Computed values

Task: estimate the DFT (r2SCAN) result for interstitial O in amorphous InGaZnO4 of low density (4.75 g/cm³) (at a site where it rests at charge 0 as a peroxide ion, with O bonded to Zn at 1.96 Å, Ga at 2.13 Å, and O bonded to Zn at 2.02 Å, In at 2.16 Å) (remark: a learned potential made the glass; not checked against measurements, and a related check on crystals missed; a single hole may be bound too weakly; one site in one model; a lower form of another sort isn't counted).
Answer: (-1/-2) CTL below the CBM 1.38 eV and (-1/-2) CTL above the VBM 0.20 eV

Q: What does DD-RSH-CAM give for an Au-on-Mo substitution in 2H-MoS₂ (space group P6₃/mmc) (remark: spin-orbit coupling matters here, and is left out; less sure for a partly filled d or f shell; a charge may not be stable; a lower state may be missing)?
A: The (-1/-2) CTL below the CBM is 0.12 eV.